B8 aluminium arsenide / DFT (PBEsol) / N(E) within ~0.2 eV of EF 0.214 states/eV per atom / mean Fermi velocity ⟨vF⟩ 6.399 10⁵ m/s
InNiLa2C (P4/mmm, no. 123) / DFT (PBEsol) / C33 212.7 GPa / C44 38.90 GPa / free-carrier plasma energy averaged over all directions 3.593 eV / ωp (basal plane) 3.166 eV / ħω_p,c 4.322 eV / (ρλ)_avg over directions 15.53 10⁻¹⁶ Ω m²
BiSnHgP (I212121, no. 24) / DFT (PBEsol) / modulus of rigidity (Hill average) 10.43 GPa / VRH-averaged elastic modulus E 28.93 GPa / VRH Poisson's ratio 0.387 / vL (polycrystal) 2.716 km s⁻¹ / vt (polycrystal) 1.168 km s⁻¹ / Debye characteristic temperature from elastic data 126.0 K
Ir2Cr (C2/m, no. 12) / DFT (PBEsol) / bulk modulus B0 332 GPa
Ba2Al2Se5 (P-3m1) / rVV10 / volume per atom 31.3 A^3/atom
ordered MgGeP1.5As0.5 (C2, no. 5) / HISS / average electron effective mass 0.34 m0
ordered Mg0.5Zn0.5O (R3m, no. 160), under biaxial strain of -2% in the (0001) plane / DFT-LDA / volume per atom 11.1 A^3/atom
Al2MgB6 (R-3m, no. 166) / r2SCAN meta-GGA / D_calc 3.052 g/cm3 / average nearest-neighbour interatomic distance 1.956 Å / lattice constant a 5.231 Å / cell length c 9.859 Å / average distance d_avg from Al to the 12 nearest atoms 2.395 Å / average distance d_avg from Mg to the 12 nearest atoms 2.398 Å
ZnMg5O6 (P-4m2, no. 115) / mBEEF / E_f -2.65 eV per atom
NiCu3La6 (Amm2, no. 38) / r2SCAN meta-GGA / E_f -0.10 eV per atom
PdSr2Ge (Amm2, no. 38), lattice fixed to that of Ba2PdGe / r2SCAN+SOC / N(E) within ~0.2 eV of EF 0.536 states/eV per atom / mean Fermi velocity ⟨vF⟩ 3.780 10⁵ m/s
Au3PS4 (I-42m) / r2SCAN meta-GGA / E_f 0.01 eV per atom
Sn4AuPdMg2Ba4 (Imm2, no. 44) / DFT (PBEsol) / bulk modulus B0 34 GPa
AlRh2Si2 (P-3m1, no. 164), lattice fixed to that of Ni2AlSi2 / r2SCAN+rVV10 / N(E) within ~0.2 eV of EF 0.176 states/eV per atom
V2Sn (I4/mmm), at 9 GPa / r2SCAN meta-GGA / volumetric strain -4.931 %
ZnCd5S4Se2 (Pmm2, no. 25) / r2SCAN meta-GGA / static dielectric constant ε0 9.5
SnGeC (P3m1, no. 156) / PET-OMat-S (machine-learned potential) (remark: without LO-TO splitting) / highest-frequency Γ mode without LO–TO splitting 666 cm-1
PbTaSe2 (P-6m2, no. 187) / MS-PBEl / N(E) within ~0.4 eV of EF 0.409 states/eV per atom
Bi2OTe2 (Cmc21, no. 36) / r2SCAN meta-GGA / calculated band gap Eg 0.97 eV
RhLi2O2F (P-3m1, no. 164) / SevenNet-0 (machine-learned potential) / modulus of rigidity (Hill average) 23.21 GPa / VRH-averaged elastic modulus E 64.43 GPa / C11 164.8 GPa / C12 114.5 GPa / C13 53.07 GPa / C33 124.6 GPa
Bi4O4TeS (Cmmm) / LAK / calculated band gap Eg 0.70 eV
W3Si4 (I4/mmm, no. 139), under +1.12% shear between [110] and [001] / PET-OMat-S (machine-learned potential) (remark: without LO-TO splitting) / highest-frequency Γ mode without LO–TO splitting 414 cm-1
Ta2NbHfN4 (Pmm2) / r2SCAN meta-GGA / volume per atom 11.1 A^3/atom
BeLiP (P4/nmm, no. 129) / LDA (VWN) / average electron effective mass 0.32 m0